{"compound": "gas-phase dissociation PH2(OEt)⁺ → PH2 + OEt⁺ (rearranged)", "method": "ωB97M-V//ωB97X-D3(BJ)", "remark": "not checked against measurements", "dissociation energy at 0 K [eV]": 0.88}
{"compound": "ordered Mg0.5Zn0.5Ag", "space_group": "Fm-3m", "system": "(110) single crystal, transport along [1-10], fully diffuse surface scattering (p = 0)", "method": "r2SCAN + a Boltzmann size-effect model", "remark": "not checked against measurements; its bulk resistivity comes from a calculation that missed its lab check", "thin-film resistivity at 295 K (5 nm thick) [μΩ cm]": 11.0, "thin-film resistivity at 295 K (10 nm thick) [μΩ cm]": 8.17, "thin-film resistivity at 295 K (20 nm thick) [μΩ cm]": 6.49}
{"compound": "PtLi", "space_group": "P-6m2", "system": "r2SCAN-relaxed structure", "method": "PBEsol + Boltzmann transport with a constant mean free path", "remark": "not checked against measurements", "transverse orbital magnetoresistance Δρ/ρ (averaged over three axes, with field times mean free path at 100 T nm) [%]": 0.41, "transverse orbital magnetoresistance Δρ/ρ (averaged over three axes, with field times mean free path at 1000 T nm) [%]": 15, "longitudinal orbital magnetoresistance Δρ/ρ (averaged over three axes, with field times mean free path at 100 T nm) [%]": 0.010, "longitudinal orbital magnetoresistance Δρ/ρ (averaged over three axes, with field times mean free path at 1000 T nm) [%]": 0.38}
{"compound": "glassy InGaZnO4", "system": "O atom (bonded to 2 In and 1 Ga; 3.59 Å from the defect) at interstitial H (charge +1; as a hydroxyl; nearest metals In at 2.5 Å, In at 2.7 Å, Ga at 2.7 Å, Ga at 2.9 Å and In at 3.1 Å)", "method": "DFT-r2SCAN", "remark": "such values missed their lab check; a learned potential made the glass", "quadrupole coupling C_Q of ¹⁷O [MHz]": 5.55, "field-gradient asymmetry η": 0.27}
{"compound": "the gas-phase reaction SBr2 → SBr + Br", "method": "a collision-limit estimate on ωB97M-V//PBE0-D3(BJ)", "remark": "not checked against measurements", "log10 of an upper bound on the high-pressure rate constant in s⁻¹ (200 °C)": -5.9, "log10 of an upper bound on the high-pressure rate constant in s⁻¹ (300 °C)": -2.1, "log10 of an upper bound on the high-pressure rate constant in s⁻¹ (400 °C)": 0.5}
{"compound": "otherwise hydrogen-terminated Si(001)-2×1 surface", "system": "reaction SnCl2(g) → SnCl2* (addition to dangling bonds; the Sn atom bridges the two sites) at the two atoms of one dimer (bare Ge and bare Ge), simulation box cross-sectional area: 2.36 nm2", "method": "r2SCAN+rVV10", "remark": "one of the step's bonds has already formed", "zero-point correction to the adsorption energy before reaction [eV]": 0.02}
{"compound": "yttrium–gadolinium co-doped tetragonal Hf0.5Zr0.5O2 (P42/nmc), on 6.25% and 6.25% of cation sites respectively, with 3.12% of O sites vacant as compensation", "system": "stress-free, Hf14Zr14Y2Gd2O62 SQS supercell, one configuration", "method": "DFT-PBEsol", "remark": "not checked against measurements; the tetragonal cell is distorted, and is tetragonal only on average; nearer to cubic than to tetragonal; 4f levels left out", "calculated band gap (counting any defect levels) [eV]": 3.94}
{"compound": "an isolated pair of neutral Ti and Ru atoms", "system": "lowest electronic state found, relative to the separate atoms", "method": "scalar-relativistic CCSD(T)", "remark": "not checked against measurements; less sure, as one determinant describes the pair poorly", "interaction energy (1.3 Å apart) [eV]": 14.46, "interaction energy (1.4 Å apart) [eV]": 5.077, "interaction energy (1.5 Å apart) [eV]": -0.301}
{"compound": "a-GaZnO (Ga:Zn = 2:1)", "system": "Ga atom (bonded to 5 O at 1.86 to 2.01 Å), defect-free, melt-quenched sample 1", "method": "r2SCAN with semicore states", "remark": "such values missed their lab check; a learned potential made the glass; the sign means little, as η is near 1", "quadrupole coupling C_Q of ⁷¹Ga [MHz]": -15.1}
{"compound": "GaN", "space_group": "P63mc", "system": "wurtzite-type, stretched along [2-1-13] with transverse and shear stresses relaxed to zero", "method": "DFT-PBEsol", "remark": "not checked against measurements", "engineering tensile strain at the peak stress [%]": 20}
{"compound": "IrS⁺ + S + 2e⁻ channel in electron ionization of gaseous IrS2", "method": "ωB97M-V//ωB97X-D3(BJ)", "remark": "not checked against measurements; spin-contaminated", "thermochemical threshold energy at 0 K [eV]": 12.60}
{"compound": "tetragonal (P42/nmc) phase of Hf0.5Zr0.5O2 doped with Sc on 6.25% of cation sites, with 1.56% of the O sites vacant for charge compensation", "system": "epitaxially strained to the (111) plane of the polar phase at +1% biaxial strain, in its own lowest-energy orientation, single Hf15Zr15Sc2O63 SQS", "method": "DFT (LDA)", "remark": "the same calculation in r2SCAN+rVV10 missed its lab check; functionals disagree widely", "mean static permittivity (at fixed strain)": 619.6, "static permittivity normal to the film (at fixed strain, with its fourfold axis at about 55° to the film's normal)": 31.9, "lowest principal static permittivity (at fixed strain)": 20.3, "middle principal static permittivity (at fixed strain)": 38.1, "highest principal static permittivity (at fixed strain)": 1800.5}